## ScAl<sub>4</sub>Sb<sub>4</sub>P [I-4]
HISS results
remark: doubtful: it includes the strain energy of another functional's geometry
enthalpy of mixing ΔH<sub>mix</sub> from the I-4 end members ScAl<sub>4</sub>P<sub>5</sub> and ScAl<sub>4</sub>Sb<sub>5</sub>: 39.57 meV/atom